Computed values

We ran DD-RSH-CAM on a fluorine substitutional on nitrogen in hexagonal boron nitride and found that its r_min(F–B), charge state q = +2 is 1.63 angstrom, its displacement of F from the lattice site in charge state +2 is 0.02 angstrom, its r_min(F–B), charge state q = 0 is 1.32 angstrom, its displacement of F from the lattice site in charge state 0 is 1.48 angstrom, its r_min(F–B), charge state q = -1 is 1.31 angstrom and its displacement of F from the lattice site in charge state -1 is 1.66 angstrom.